First-principles data

Calculations on orthorhombic InWO4 [Cmmm, #65] with r2SCAN+U (on a learned potential's structures, which DFT didn't relax again where its forces were small, with any size correction from that potential's own relaxations) yield a migration barrier for interstitial H in all three directions of 1.26 eV.
With r2SCAN (on a learned potential's structures, which DFT didn't relax again where its forces were small, with any size correction from that potential's own relaxations), we obtain for Sr6YGa(BO3)6 [R-3] a migration barrier for interstitial H in all three directions of 0.456 eV.
With r2SCAN (on a learned potential's structures, which DFT didn't relax again where its forces were small, with any size correction from that potential's own relaxations), we obtain for monoclinic Ga2Al2SiO8 [C2/m, #12] (ion: H, by: interstitial, directions: 3) a migration barrier for interstitial H in all three directions of 1.97 eV.
With r2SCAN (on a learned potential's structures, which DFT didn't relax again where its forces were small, with any size correction from that potential's own relaxations), we obtain for double perovskite barium indium tantalate a migration barrier for interstitial H in all three directions of 0.476 eV.
Calculations on double perovskite Ba2MnMoO6 [Fm-3m] with r2SCAN+U (on a learned potential's structures, which DFT didn't relax again where its forces were small, with any size correction from that potential's own relaxations) yield a migration barrier for interstitial H in all three directions of 0.602 eV.
With r2SCAN+U (on a learned potential's structures, which DFT didn't relax again where its forces were small, with any size correction from that potential's own relaxations), we obtain for pauflerite (vanadium oxysulfate) (remark: here with no correction for the supercell's size) a migration barrier for interstitial H in all three directions of 0.97 eV.
Calculations on tetragonal strontium tungsten oxide with r2SCAN (on a learned potential's structures, which DFT didn't relax again where its forces were small, with any size correction from that potential's own relaxations) yield a migration barrier for interstitial H in all three directions of 0.48 eV.
With r2SCAN (on a learned potential's structures, which DFT didn't relax again where its forces were small, with any size correction from that potential's own relaxations), we obtain for CaV2O6 [C2/m] (remark: here with no correction for the supercell's size) a migration barrier for interstitial H in all three directions of 0.945 eV.
With r2SCAN+U (on a learned potential's structures, which DFT didn't relax again where its forces were small, with any size correction from that potential's own relaxations), we obtain for rhombohedral Fe5Cr(PO4)6 [R3, #146] (ion: H, by: interstitial, directions: 3) a migration barrier for interstitial H in all three directions of 0.962 eV.
Calculations on orthorhombic Ba2Sc2O5 [Pbam, #55] with r2SCAN (on a learned potential's structures, which DFT didn't relax again where its forces were small, with any size correction from that potential's own relaxations) yield a migration barrier for interstitial H in all three directions of 1.014 eV.
Calculations on La3Ga5HfO14 [P321] with r2SCAN (on a learned potential's structures, which DFT didn't relax again where its forces were small, with any size correction from that potential's own relaxations) yield a migration barrier for interstitial H in all three directions of 0.579 eV.